{"formula": "a shorted capacitor of polar (Pca21) Hf0.5Zr0.5O2 (001) between Ir(110) electrodes", "case": "8 cation planes thick, ordered alloy, fcc Ir strained to fit the film, abrupt single-domain model, polarization counted from cubic fluorite", "xc": "TASK on r2SCAN+rVV10 geometries", "remark": "the same calculation in HSE06 missed its lab check", "Schottky barrier for electrons ΦBn (P away from the contact) [eV]": 2.67, "electron barrier Φe at the interface with positive bound polarization charge [eV]": 2.79, "Φp (P pointing away from the interface) [eV]": 2.67, "p-type Schottky barrier with polarisation pointing towards the interface [eV]": 2.55}
{"formula": "Cu (111), bare", "case": "RuO4 adsorbed on a full inhibitor layer of 1-hexyne (bound by BuCCH → C6H9* + ½ H2; 6.1 per nm²), less one molecule per cell,, 1.48 nm² cell", "xc": "optB88-vdW//r2SCAN+rVV10", "remark": "not checked against measurements; the inhibitors move aside, over an unknown barrier", "adsorption energy for molecular (undissociated) adsorption, negative if favorable [eV]": -2.88}